| crystal | case | functional | mean distance to the nearest neighbour [Å] | distance between the film's outermost nuclei [Å] | shortest distance between two atoms [Å] |
|---|---|---|---|---|---|
| B2 RuTi | (110) facet, 12.9 Å film | r²SCAN | 2.608 | 10.88 | 2.520 |